DFT results

SrPdPb (Pnma)
functional: r2SCAN
volume per atom: 26.0 Å³/atom

LiSbS2 (Cc, no. 9)
functional: HSE06
calculated band gap Eg: 0.42 eV

HgCdSiSe4 (I-4, no. 82)
functional: r2SCAN+rVV10
magnetic moment per atom: 0.00 μ_B/atom

copper nickel cobalt oxide (CuNiCo2O4) (P2/m, no. 10)
functional: r2SCAN+U
ρ: 6.59 g cm⁻³
decomposition energy (negative if stable): 48 meV atom⁻¹